r²SCAN+U predicts that BeCu$_{32}$Hg$_{15}$O$_{64}$ in I-4 has a magnetic moment of 0.00 Bohr magnetons per atom.

DFT-PBEsol predicts that CdS$_2$Y$_4$ in Cmcm has a magnetic moment of 0.00 Bohr magnetons per atom.

DFT-r2SCAN predicts that MgCuO₂ in Cmme has a magnetic moment of 0.00 Bohr magnetons per atom.

r²SCAN+rVV10 predicts that GePbS$_3$ in P2$_1$/c has a magnetic moment of 0.00 Bohr magnetons per atom.